- TiRh (space group Pmma): PET-OMAD-S (machine-learned potential) formation energy -0.75 eV/atom; vs experimental value: TiRh (phase not stated): formation enthalpy -0.741 eV/atom (calorimetry at 1400 K, high-temperature mixing calorimetry)